Crystal	Functional	Remark	0 K thermochemical threshold energy [eV]
reaction SnS(g) + e⁻ → Sn⁺(g) + S⁻(g) + e⁻	ωB97M-V//ωB97X-D3(BJ)	not checked against measurements	9.69